{"formula": "Ru at the Σ9 (111)/(-1-15) asymmetric [1-10] tilt boundary of an fcc Cu bicrystal", "case": "solute coverage of one atom per 1.00 nm²", "xc": "r2SCAN meta-GGA", "remark": "this method missed its lab check", "segregation energy from a substitutional site in bulk Cu (negative if bound) (most stable site) [eV]": -0.15}